According to PBE+D3(BJ), Sb3ScSeTe2 (R3m) (remark: doubtful) has a N(E) within ~0.2 eV of EF of 0.166 states/eV per atom. As measured, Ge (Fd-3m) has a bulk modulus of 75 GPa (diamond, 300 K). At the MACE-MPA-0 (machine-learned potential) level, diamond-cubic Ge (Fd-3m) shows a bulk modulus B of 73 GPa. At the PBE+D3(BJ) level, S4SnTi (P2/m) shows a DOS at EF of 0.157 states/eV per atom. According to DFT (PBEsol), GeN4Sn2 (Pm) (at 4 GPa) (remark: doubtful) has a harmonic mean of the directional hole effective masses of 1.714 m_0.